DFT results

dried amorphous SiO2, with strained, exposed Si and 1.4 free OH per nm², reaction Si3H8 → SiH2(SiH3)* + SiH3* (opening one of the surface's Si-O bonds), 1.45 nm² cell, gas at 10 Pa; transition-state theory on rev-vdW-DF2//r²SCAN+rVV10 (remark: this method missed its lab check on sticking probabilities; one patch of a glass that a learned potential made; the slab has a lower form; with estimated vibrations); log10 of the net rate per site in s⁻¹, ignoring competing reactions (150 °C): -9.0; log10 of the net rate per site in s⁻¹, ignoring competing reactions (250 °C): -7.5; log10 of the net rate per site in s⁻¹, ignoring competing reactions (350 °C): -6.5; log10 of the net rate per site in s⁻¹, ignoring competing reactions (450 °C): -6.2
bare C54-TiSi2(001), reaction HfCl4 → HfCl3* + Cl* at a full inhibitor layer of butanal (bound by butanal → C4H7O* + H*; 3.8 per nm²), less one molecule per cell,, 1.57 nm² cell, gas at 10 Pa; transition-state theory on optB88-vdW//r²SCAN+rVV10 (remark: not checked against measurements; other bonds change too; the inhibitors move aside, over an unknown barrier; the product can fall back, so it assumes a further step that takes 1 s; the slab has a lower form; with estimated vibrations); log10 of the net rate per site in s⁻¹, ignoring competing reactions (150 °C): 4.1; log10 of the net rate per site in s⁻¹, ignoring competing reactions (250 °C): 3.8; log10 of the net rate per site in s⁻¹, ignoring competing reactions (350 °C): 3.0
a-HfO2 slab with 6.7 surface OH per nm², reaction O-H* + HfCp2Me2 → O-Hf(C5H5)Me2* + CpH (HfCp2Me2 = bis(cyclopentadienyl)dimethylhafnium) at a full inhibitor layer of butanethiol (bound by BuSH + OH* → C4H9S* + H2O; 3.3 per nm²), 1.19 nm² surface unit cell, gas-phase pressure of 10 Pa; transition-state theory on optB88-vdW//r²SCAN+rVV10 (remark: not checked against measurements; a surface atom is drawn up, over an unknown barrier; an unconfirmed saddle; one patch of a glass that a learned potential made; the separated products may be too high; with estimated vibrations); log10 of the net rate per site in s⁻¹, ignoring competing reactions (150 °C): -24.1; log10 of the net rate per site in s⁻¹, ignoring competing reactions (250 °C): -20.0; log10 of the net rate per site in s⁻¹, ignoring competing reactions (350 °C): -17.2
AlN(0001), with NH2 on three in four of the top Al atoms and NH3 on the rest, reaction Ru(C6H6)(chd) → Ru(C6H6)* + chd (Ru(C6H6)(chd) = (benzene)(1,3-cyclohexadiene)ruthenium), 1.00 nm² cell, gas at 10 Pa; transition-state theory on rev-vdW-DF2//r²SCAN+rVV10 (remark: this method missed its lab check on sticking probabilities; a lower path may exist; a spin crossing wasn't calculated; the path was followed in a higher electronic state; the polar slab has an unscreened field); log10 of the net rate per site in s⁻¹, ignoring competing reactions (150 °C): -26.7; log10 of the net rate per site in s⁻¹, ignoring competing reactions (250 °C): -21.4; log10 of the net rate per site in s⁻¹, ignoring competing reactions (350 °C): -17.7; log10 of the net rate per site in s⁻¹, ignoring competing reactions (450 °C): -15.1
bare W(110), reaction HfCl4 → HfCl3* + Cl* at a full inhibitor layer of pyrrole (bound by pyrrole → C4H4N* + ½ H2; 4.7 per nm²), 1.48 nm² cell, gas at 10 Pa; transition-state theory on optB88-vdW//r²SCAN+rVV10 (remark: not checked against measurements; the product can fall back, so it assumes a further step that takes 1 s; with estimated vibrations); log10 of the net rate per site in s⁻¹, ignoring competing reactions (150 °C): -18.7; log10 of the net rate per site in s⁻¹, ignoring competing reactions (250 °C): -17.8; log10 of the net rate per site in s⁻¹, ignoring competing reactions (350 °C): -17.2
Ru(0001) + (2×2)-O_hcp at θ = 1/4, reaction Ru(tmm)(CO)3 → C7H5O3Ru* + H* (by C-H scission, on the surface's metal atoms; Ru(tmm)(CO)3 = tricarbonyl(trimethylenemethane)ruthenium), 1.01 nm² surface unit cell, gas-phase pressure of 10 Pa; transition-state theory on optB88-vdW//r²SCAN+rVV10 (remark: r2SCAN+rVV10 missed its lab check on sticking probabilities; assumes that the H is carried off); log10 of the net rate per site in s⁻¹, ignoring competing reactions (150 °C): 2.5; log10 of the net rate per site in s⁻¹, ignoring competing reactions (250 °C): 4.1; log10 of the net rate per site in s⁻¹, ignoring competing reactions (350 °C): 4.1; log10 of the net rate per site in s⁻¹, ignoring competing reactions (450 °C): 4.1
bare (111) face of copper, reaction Hf(NMe2)4 → C8H23HfN4* + H* (by C-H scission; Hf(NMe2)4 = tetrakis(dimethylamido)hafnium) at a full inhibitor layer of acetic acid (bound by AcOH → C2H3O2* + ½ H2; 6.7 per nm²), less one molecule per cell,, 1.48 nm² surface unit cell, gas-phase pressure of 10 Pa; transition-state theory on optB88-vdW//r²SCAN+rVV10 (remark: not checked against measurements; a product has no bond to the surface, and might desorb; assumes that the H is carried off; with estimated vibrations); log10 of the net rate per site in s⁻¹, ignoring competing reactions (150 °C): -8.3; log10 of the net rate per site in s⁻¹, ignoring competing reactions (250 °C): -7.7; log10 of the net rate per site in s⁻¹, ignoring competing reactions (350 °C): -7.3
amorphous Si3N4 film surface with NH2 and NH site densities of 4.3 and 4.3 nm⁻², respectively, reaction hexyne → C6H10* (in which the surface's Si-N bond parts; hexyne = 3-hexyne), 1.16 nm² surface unit cell, gas-phase pressure of 10 Pa; transition-state theory on r²SCAN+rVV10 (remark: this method missed its lab check on sticking probabilities; its edge-sharing tetrahedra may be unusually reactive; one patch of a glass that a learned potential made; the adsorbed and transition states count from slightly different forms of the surface; the reference surface relaxed to a lower form; the slab has a lower form; the surface rearranged as it relaxed; with estimated vibrations); log10 of the net rate per site in s⁻¹, ignoring competing reactions (150 °C): -16.9; log10 of the net rate per site in s⁻¹, ignoring competing reactions (250 °C): -13.9; log10 of the net rate per site in s⁻¹, ignoring competing reactions (350 °C): -11.9; log10 of the net rate per site in s⁻¹, ignoring competing reactions (450 °C): -10.4
Mo native oxide, modeled as a-MoO3 with 4.1 OH/nm², reaction [C6H5N]H* + Hf(NMe2)4 → [C6H5N]Hf(NMe2)3* + HNMe2 (Hf(NMe2)4 = tetrakis(dimethylamido)hafnium) at a full inhibitor layer of aniline (bound by aniline + OH* → C6H6N* + H2O; 2.7 per nm²), less one molecule per cell,, 1.46 nm² surface unit cell, gas-phase pressure of 10 Pa; transition-state theory on optB88-vdW//r²SCAN+rVV10 (remark: not checked against measurements; a higher saddle may lie on the way; a structure isn't fully relaxed; from a constrained structure, not a true saddle; its electronic state is in doubt; one patch of a glass that a learned potential made; with estimated vibrations); log10 of the net rate per site in s⁻¹, ignoring competing reactions (150 °C): -0.9; log10 of the net rate per site in s⁻¹, ignoring competing reactions (250 °C): 1.8; log10 of the net rate per site in s⁻¹, ignoring competing reactions (350 °C): 1.9
bare (110) face of molybdenum, reaction Hf(NMe2)4 → C8H23HfN4* + H* (by C-H scission; Hf(NMe2)4 = tetrakis(dimethylamido)hafnium) at a full inhibitor layer of ethanol (bound by EtOH → C2H5O* + ½ H2; 5.9 per nm²), 1.54 nm² surface unit cell, gas-phase pressure of 10 Pa; transition-state theory on optB88-vdW//r²SCAN+rVV10 (remark: not checked against measurements; an unconfirmed saddle; assumes that the H is carried off; with estimated vibrations); log10 of the net rate per site in s⁻¹, ignoring competing reactions (150 °C): -16.7; log10 of the net rate per site in s⁻¹, ignoring competing reactions (250 °C): -14.7; log10 of the net rate per site in s⁻¹, ignoring competing reactions (350 °C): -13.3
a-Al2O3 slab with 7.2 surface OH per nm², reaction acetone → acetone* (bound by its C and its O), 1.11 nm² surface unit cell, gas-phase pressure of 10 Pa; transition-state theory on rev-vdW-DF2//r²SCAN+rVV10 (remark: this method missed its lab check on sticking probabilities; a lower path may exist; includes a surface proton's move; one patch of a glass that a learned potential made; the product can fall back, so it assumes a further step that takes 1 s; the slab has a lower form); log10 of the net rate per site in s⁻¹, ignoring competing reactions (150 °C): -8.6; log10 of the net rate per site in s⁻¹, ignoring competing reactions (250 °C): -9.9; log10 of the net rate per site in s⁻¹, ignoring competing reactions (350 °C): -10.8; log10 of the net rate per site in s⁻¹, ignoring competing reactions (450 °C): -11.4
Cu2O(100) surface bearing 5.6 bridging OH groups per nm², representing the native oxide of copper, reaction C5H7O2* + H* → Hacac at a full inhibitor layer of acetylacetone (enol) (bound by Hacac + OH* → C5H7O2* + H2O; 2.8 per nm²), 1.43 nm² surface unit cell; transition-state theory on HSE06-D3(BJ)//r²SCAN+rVV10 (remark: r2SCAN+rVV10 missed its lab check on layers' densities and losses; its electronic state is in doubt; the saddle may be that of another motion); log10 of the net rate per site in s⁻¹, ignoring competing reactions (150 °C): -25.2; log10 of the net rate per site in s⁻¹, ignoring competing reactions (250 °C): -16.8; log10 of the net rate per site in s⁻¹, ignoring competing reactions (350 °C): -11.1; log10 of the net rate per site in s⁻¹, ignoring competing reactions (450 °C): -7.1
clean TiN(100), reaction Ru(dmbd)(CO)3 → Ru(CO)3* + dmbd* (Ru(dmbd)(CO)3 = tricarbonyl(2,3-dimethylbutadiene)ruthenium) at a full inhibitor layer of aniline (bound by aniline → C6H6N* + ½ H2; 4.5 per nm²), 1.78 nm² surface unit cell, gas-phase pressure of 10 Pa; transition-state theory on r²SCAN+rVV10 (remark: not checked against measurements; from a constrained structure, not a true saddle; its electronic state is in doubt; the final products' energy is unknown; the inhibitors move aside, over an unknown barrier; with estimated vibrations); log10 of the net rate per site in s⁻¹, ignoring competing reactions (150 °C): -68.9; log10 of the net rate per site in s⁻¹, ignoring competing reactions (250 °C): -56.4; log10 of the net rate per site in s⁻¹, ignoring competing reactions (350 °C): -47.9
monoclinic ZrO2(-111), hydroxylated (4.5 bridging OH per nm²), reaction Mo(MeCp)(CO)2(NO) → Mo(MeCp)(CO)(NO)* + CO (Mo(MeCp)(CO)2(NO) = dicarbonyl(methylcyclopentadienyl)(nitrosyl)molybdenum), 1.33 nm² surface unit cell, gas-phase pressure of 10 Pa; transition-state theory on r²SCAN+rVV10 (remark: this method missed its lab check on sticking probabilities; a lower path may exist); log10 of the net rate per site in s⁻¹, ignoring competing reactions (150 °C): -1.2; log10 of the net rate per site in s⁻¹, ignoring competing reactions (250 °C): -1.4; log10 of the net rate per site in s⁻¹, ignoring competing reactions (350 °C): -1.5; log10 of the net rate per site in s⁻¹, ignoring competing reactions (450 °C): -1.5